{"formula": "BaCaAu2As2(11-20) surface", "sg": "P-3m1, #164", "case": "4.5 Å slab", "xc": "HSEsol+SOC", "electron affinity χ [eV]": 2.8}